Computed values

Formula  Method  Remark  Result
Cl diffusion along the Σ5 (001) twist grain boundary in fcc Cu  PBEsol  the same calculation in r2SCAN missed its lab check  energy penalty for substitutional occupancy by Cl relative to its most stable state there 0.00 eV; energy of the Cl_Cu–V_Cu pair relative to the most stable Cl state there 0.10 eV; ΔE of the Cl interstitial or interstitialcy vs. the most stable Cl configuration there 0.57 eV
Cl diffusion along the Σ17 (530)[001] symmetric tilt grain boundary in bcc Mo  PBEsol  the same calculation in r2SCAN missed its lab check  energy penalty for substitutional occupancy by Cl relative to its most stable state there 0.00 eV; energy of the Cl_Mo–V_Mo pair relative to the most stable Cl state there 0.68 eV; ΔE of the Cl interstitial or interstitialcy vs. the most stable Cl configuration there 0.14 eV